Simulation summary

| compound | symmetry | case | theory | result |
|---|---|---|---|---|
| L12 Pd3Sn | - | - | DFT (r2SCAN) | calculated band-gap energy 0.00 eV |
| Ag1 Bi1 Te2 | #156 | - | DFT-PBEsol | magnetic moment per atom 0.00 Bohr magnetons per atom |
| BiCuHgOSe2 | P21/m | - | r2SCAN+rVV10 | E_f -0.47 eV atom⁻¹ |
| Sm3B4N | R-3m | - | DFT-PBE | shear modulus G 111 GPa; E 267 GPa |
| Ba1 Cu1 Te3 Y1 | #63 | - | DFT (r2SCAN) | magnetic moment per atom 0.00 Bohr magnetons per atom |
| CsFeO2 | P212121 | transition: Néel | r2SCAN+U fit to orders | Curie–Weiss temperature ΘCW from exchange parameters fitted to magnetic orderings -1490 K; magnon bandwidth from energy mapping 142 meV; magnon velocity vm by energy-mapping analysis 46.8 km/s |
| Sr2ZnP2 | Pmmn | - | hybrid DFT (HSE06) | calculated band-gap energy 1.08 eV |
| Ag2 Ba1 Pb2 | #139 | - | DFT (r2SCAN) | magnetic moment per atom 0.00 Bohr magnetons per atom |
| F6 Mn2 V1 | #136 | - | DFT-PBE | volumetric mass density 3.83 g/cm3; signed distance to the hull of all other phases (positive above) 73 meV atom⁻¹; E_coh 4.61 eV atom⁻¹ |
| NaLaCrRuO6 | P21 | - | the learned potential PET-OMATPES, at its own relaxed structure and not DFT's | volume V after geometry optimisation with a machine-learned force field 11.46 Å^3/atom; formation energy from a machine learning potential at its own optimized geometries -2.305 eV atom⁻¹; ML-potential decomposition energy (negative if stable, all structures relaxed with the same potential) 22 meV atom⁻¹ |
| NaV2O4 | Pnma | - | r2SCAN+U | largest atomic magnetic moment 1.41 μB; magnetization 0.49 T; ferromagnetic stabilization energy relative to the lowest competing magnetic order 9 meV per magnetic atom |
| Bi1 Ca1 I6 K1 | #5 | - | DFT (r2SCAN) | E_f -1.22 eV atom⁻¹ |